DFT-r2SCAN gives P substituting for C in Sc4C2SSe (P-6m2) (1 in 8) a density of electronic states g(E) within roughly 0.4 eV on either side of the Fermi level of 0.150 states/eV per atom.

HISS gives Zn at the Ag position (next to 3 Ag, 12 Au and 1 Sr) in SrAu8Ag3 (Cm, #8) (sublattice concentration 1/9) a density of electronic states g(E) within roughly 0.4 eV on either side of the Fermi level of 0.213 states/eV per atom.

DFT-HSE06 predicts that the (100) surface of SrAuP (Cmc21) (12.0 Å film) has a theoretical direct gap Eg,dir of 1.064 eV.

optB88-vdW gives hafnium tritelluride (P21/m, #11) a density of electronic states g(E) within roughly 0.4 eV on either side of the Fermi level of 0.334 states/eV per atom.

r2SCAN+D3(BJ) gives an atomically thin sheet of AsP5 (Cm, #8) (3L) an electron effective mass of 0.19 m_0.

rigid-ion Morse (force field) predicts that MgZnGeSiO6 (Cc, #9) has a mean atomic volume of 11.7 Å³/atom.

rMS-RPBEl predicts that MoWTl2O8 (Immm, #71) has a density of electronic states g(E) within roughly 0.4 eV on either side of the Fermi level of 0.297 states/eV per atom.

DFT-PBEsol predicts that a neutral Ni vacancy defect (site 1 of 4) in Fe2RhNi9 (P4/mmm, #123) (calculated in a cell of 48 atoms) has an avg. 1NN radial relaxation around the defect (+ outward, − inward) of -0.026 Å and a displacement d_max of the most displaced host atom of 0.107 Å.

DFT-r2SCAN predicts that Sr4CaBi2O2 (P4/mmm, #123) has a stiffness matrix element C33 of 93.46 GPa, a stiffness matrix element C44 of 29.45 GPa, a Sr5Bi2O2–Ca5Bi2O2 mixing energy (P4/mmm endmembers as reference) of -13.85 meV/atom, a νH of 0.245, a longitudinal wave velocity of the polycrystalline aggregate of 3.943 km s⁻¹ and a polycrystalline shear wave velocity of 2.292 km s⁻¹.

DFT-HSE06 gives a neutral Bi interstitial in Zr6BiSb (Pm-3, #200) (calculated in a cell of 32 atoms) a density of electronic states g(E) within roughly 0.4 eV on either side of the Fermi level of 0.830 states/eV per atom.

DFT-PBEsol gives CaAu4Al8Si (P4mm, #99) a density of electronic states g(E) within roughly 0.4 eV on either side of the Fermi level of 0.278 states/eV per atom.

r2SCAN+SOC gives LaPdCuSn2(010) (P21/m, #11) (slab thickness = 11.1 Å) a density of electronic states g(E) within roughly 0.2 eV on either side of the Fermi level of 0.516 states/eV per atom.

r2SCAN+D3(BJ)-ATM predicts that TiAg2Cu3Al4(010) (Cm, #8) (slab thickness = 6.2 Å) has a WF of 4.27 eV.

r2SCAN+D3(BJ) predicts that a neutral Ga vacancy defect (site 1 of 2) in Ga2Al3P2Sb3 (R3m, #160) (calculated in a cell of 40 atoms) (remark: doubtful: the moment doesn't fit the electron count, so bands are partly filled on this k-mesh) has a theoretical maximum bandgap in the neighbourhood of the Fermi energy of 0.334 eV and a theoretical energy of the lowest unoccupied state relative to the highest occupied state of 0.000 eV.

DFT-HSE06 gives MnCr2WO8 (Cmmm, #65) a total magnetic moment per atom of 0.75 Bohr magnetons per atom.

DFT-HSE06 predicts that W2MoCrN4 (P-6m2, #187) has a density of electronic states g(E) within roughly 0.4 eV on either side of the Fermi level of 0.423 states/eV per atom.